{"compound": "RuRh2Al3", "space_group": "Cmmm", "method": "PBE", "DOS within ~0.2 eV of EF [states/eV per atom]": 0.219, "Drude ħω_p (rms average over x, y and z) [eV]": 5.123, "direction-averaged ρλ [10⁻¹⁶ Ω m²]": 15.41}
{"compound": "VSiCSn", "space_group": "P3m1, No. 156", "method": "rSCAN", "DOS within ~0.2 eV of EF [states/eV per atom]": 0.339, "average band velocity magnitude at EF [10⁵ m/s]": 3.377, "spin polarization near the Fermi level [%]": 41.71, "maximum site-projected spin moment [μ_B]": 2.546}
{"compound": "Pb2NiN2", "space_group": "I4/mmm, No. 139", "method": "rev-vdW-DF2", "DOS within ~0.2 eV of EF [states/eV per atom]": 0.695}
{"compound": "CaMnFeP2", "space_group": "I-4m2, No. 119", "system": "(001) plane strained biaxially by +2%, remaining dimensions unchanged", "method": "r2SCAN", "DOS within ~0.2 eV of EF [states/eV per atom]": 0.767}
{"compound": "beta-elemental tin", "system": "-0.5% biaxial strain parallel to (110)", "method": "PBEsol", "DOS within ~0.2 eV of EF [states/eV per atom]": 0.468, "average band velocity magnitude at EF [10⁵ m/s]": 12.92, "total energy per atom referenced to zero strain [meV atom⁻¹]": 0.428, "mean in-plane stress (negative in compression) [GPa]": -0.523}
{"compound": "CoAl", "space_group": "Pmm2", "system": "-2.25% uniaxial strain along [001]", "method": "PBE", "DOS within ~0.2 eV of EF [states/eV per atom]": 0.906, "spin polarization near the Fermi level [%]": -39.51, "maximum site-projected spin moment [μ_B]": 1.094}
{"compound": "RbCeOSe", "space_group": "Pmm2, No. 25", "method": "PBEsol", "DOS within ~0.2 eV of EF [states/eV per atom]": 1.496, "average band velocity magnitude at EF [10⁵ m/s]": 0.418, "spin polarization near the Fermi level [%]": 97.98, "G_Hill [GPa]": 10.59, "E_VRH [GPa]": 28.28, "maximum site-projected spin moment [μ_B]": 0.761}
{"compound": "AuAg3In3Ga", "space_group": "Amm2, No. 38", "system": "(010) plane strained biaxially by -3%, remaining dimensions unchanged", "method": "rSCAN", "DOS within ~0.2 eV of EF [states/eV per atom]": 0.306}